Simulation summary

Within r2SCAN meta-GGA, BaMg2GaGe (I4mm) is found to have a Bader partial charge averaged over Ba sites of 1.20 e, a Bader partial charge averaged over Mg sites of 1.40 e, a Bader partial charge averaged over Ga sites of -1.87 e and a Bader partial charge averaged over Ge sites of -2.12 e.

C14H28CoNa2O20 (P-1) was studied in r²SCAN+U+rVV10, where its Bader partial charge averaged over Na sites equals 0.90 e, its Bader partial charge averaged over Co sites equals 1.46 e, its Bader partial charge averaged over H sites equals 0.55 e, its Bader partial charge averaged over C sites equals 0.48 e and its Bader partial charge averaged over O sites equals -1.27 e.

Au2SnTe3 (P-3m1) was studied in r²SCAN+rVV10, where its Bader partial charge averaged over Au sites equals -0.36 e, its Bader partial charge averaged over Sn sites equals 0.68 e and its Bader partial charge averaged over Te sites equals 0.02 e.

YScSbTe (R3m) was studied in r²SCAN+rVV10, where its Bader partial charge averaged over Y sites equals 1.60 e, its Bader partial charge averaged over Sc sites equals 1.58 e, its Bader partial charge averaged over Sb sites equals -1.78 e and its Bader partial charge averaged over Te sites equals -1.40 e.

Y(SeH)Se (#31) was studied in r²SCAN+rVV10, where its Bader partial charge averaged over Y sites equals 1.98 e, its Bader partial charge averaged over H sites equals -0.05 e and its Bader partial charge averaged over Se sites equals -0.97 e.

Within r2SCAN meta-GGA, VMn2Fe (#216) is found to have a Bader partial charge averaged over V sites of 0.63 e, a Bader partial charge averaged over Mn sites of -0.06 e and a Bader partial charge averaged over Fe sites of -0.51 e.

BaPd3In2 (#191) was studied in r2SCAN meta-GGA, where its Bader partial charge averaged over Ba sites equals 1.28 e, its Bader partial charge averaged over Pd sites equals -0.65 e and its Bader partial charge averaged over In sites equals 0.33 e.

Y6NiBi2 (#189) was studied in r²SCAN+rVV10, where its Bader partial charge averaged over Y sites equals 1.20 e, its Bader partial charge averaged over Ni sites equals -2.96 e and its Bader partial charge averaged over Bi sites equals -2.12 e.

Within r2SCAN meta-GGA, BaMnS3 (#62) is found to have a Bader partial charge averaged over Ba sites of 1.55 e, a Bader partial charge averaged over Mn sites of 1.34 e and a Bader partial charge averaged over S sites of -0.96 e.

In3Sb (#47) was studied in r²SCAN+rVV10, where its Bader partial charge averaged over In sites equals 0.15 e and its Bader partial charge averaged over Sb sites equals -0.45 e.

Within r2SCAN meta-GGA, Sc2MgZr3 (Cmcm) is found to have a Bader partial charge averaged over Sc sites of 0.95 e, a Bader partial charge averaged over Mg sites of 0.77 e and a Bader partial charge averaged over Zr sites of -0.89 e.

TaPd5Pt6 (Immm) was studied in r2SCAN meta-GGA, where its Bader partial charge averaged over Ta sites equals 1.87 e, its Bader partial charge averaged over Pd sites equals 0.03 e and its Bader partial charge averaged over Pt sites equals -0.33 e.

Zr3Br4Cl2 (#156) was studied in r²SCAN+rVV10, where its Bader partial charge averaged over Zr sites equals 1.38 e, its Bader partial charge averaged over Br sites equals -0.67 e and its Bader partial charge averaged over Cl sites equals -0.74 e.

La3Ni2Pt7 (#166) was studied in r2SCAN meta-GGA, where its Bader partial charge averaged over La sites equals 1.60 e, its Bader partial charge averaged over Ni sites equals 0.15 e and its Bader partial charge averaged over Pt sites equals -0.73 e.

Within r2SCAN meta-GGA, SrZn2GaSi (#44) is found to have a Bader partial charge averaged over Sr sites of 1.36 e, a Bader partial charge averaged over Zn sites of -0.19 e, a Bader partial charge averaged over Ga sites of -0.12 e and a Bader partial charge averaged over Si sites of -0.86 e.

CeHg3 (#194) was studied in r2SCAN meta-GGA, where its Bader partial charge averaged over Ce sites equals 1.53 e and its Bader partial charge averaged over Hg sites equals -0.51 e.

Within r2SCAN meta-GGA, V2Pd6Cu (#69) is found to have a Bader partial charge averaged over V sites of 1.21 e, a Bader partial charge averaged over Pd sites of -0.42 e and a Bader partial charge averaged over Cu sites of 0.07 e.

CuBe2 (Fd-3m) was studied in r2SCAN meta-GGA, where its Bader partial charge averaged over Cu sites equals -0.65 e and its Bader partial charge averaged over Be sites equals 1.40 e.

Ag2HgSnSeS3 (#8) was studied in r²SCAN+rVV10, where its Bader partial charge averaged over Ag sites equals 0.41 e, its Bader partial charge averaged over Hg sites equals 0.55 e, its Bader partial charge averaged over Sn sites equals 1.50 e, its Bader partial charge averaged over Se sites equals -0.58 e and its Bader partial charge averaged over S sites equals -0.76 e.

Within r2SCAN meta-GGA, MoO2(TeO3) (#9) is found to have a Bader partial charge averaged over Mo sites of 2.85 e, a Bader partial charge averaged over Te sites of 2.51 e and a Bader partial charge averaged over O sites of -1.07 e.

Within r²SCAN+U+rVV10, CsGeVI6 (#5) is found to have a Bader partial charge averaged over Cs sites of 0.85 e, a Bader partial charge averaged over Ge sites of 0.78 e, a Bader partial charge averaged over V sites of 1.44 e and a Bader partial charge averaged over I sites of -0.51 e.

Within r2SCAN meta-GGA, Sr2Pd4Zn3Al (P-4m2) is found to have a Bader partial charge averaged over Sr sites of 1.40 e, a Bader partial charge averaged over Pd sites of -1.13 e, a Bader partial charge averaged over Zn sites of 0.11 e and a Bader partial charge averaged over Al sites of 1.39 e.

Within r2SCAN meta-GGA, MgPd9In2 (#123) is found to have a Bader partial charge averaged over Mg sites of 1.62 e, a Bader partial charge averaged over Pd sites of -0.37 e and a Bader partial charge averaged over In sites of 0.85 e.

Within r²SCAN+rVV10, SrZr4Se8 (R-3m) is found to have a Bader partial charge averaged over Sr sites of 1.52 e, a Bader partial charge averaged over Zr sites of 1.93 e and a Bader partial charge averaged over Se sites of -1.16 e.

Within r2SCAN meta-GGA, V3Rh3Ir2 (#71) is found to have a Bader partial charge averaged over V sites of 1.20 e, a Bader partial charge averaged over Rh sites of -0.76 e and a Bader partial charge averaged over Ir sites of -0.65 e.

CaMn(SeO4)2 (#119) was studied in r²SCAN+U, where its Bader partial charge averaged over Ca sites equals 1.66 e, its Bader partial charge averaged over Mn sites equals 1.67 e, its Bader partial charge averaged over Se sites equals 2.99 e and its Bader partial charge averaged over O sites equals -1.16 e.

Within r2SCAN meta-GGA, Y2CoZn (P4/mmm) is found to have a Bader partial charge averaged over Y sites of 1.45 e, a Bader partial charge averaged over Co sites of -1.60 e and a Bader partial charge averaged over Zn sites of -1.30 e.

Within r2SCAN meta-GGA, Zr3TiO (#221) is found to have a Bader partial charge averaged over Zr sites of 0.50 e, a Bader partial charge averaged over Ti sites of 0.06 e and a Bader partial charge averaged over O sites of -1.57 e.

YbOs2Al10 (Cmcm) was studied in r2SCAN meta-GGA, where its Bader partial charge averaged over Yb sites equals 1.36 e, its Bader partial charge averaged over Os sites equals -6.32 e and its Bader partial charge averaged over Al sites equals 1.13 e.

Within r2SCAN meta-GGA, ZnIn5 (C2/m) is found to have a Bader partial charge averaged over Zn sites of -0.08 e and a Bader partial charge averaged over In sites of 0.02 e.

Within r2SCAN meta-GGA, NiIrSn2 (Pmma) is found to have a Bader partial charge averaged over Ni sites of -0.38 e, a Bader partial charge averaged over Ir sites of -0.92 e and a Bader partial charge averaged over Sn sites of 0.65 e.

Within r²SCAN+rVV10, C5H8N4O (#14) is found to have a Bader partial charge averaged over C sites of 0.76 e, a Bader partial charge averaged over H sites of 0.34 e, a Bader partial charge averaged over O sites of -1.28 e and a Bader partial charge averaged over N sites of -1.30 e.